Task: estimate the HSE06 result for CdGe3Te4 (No. 160).
Answer: calculated Eg 0.00 eV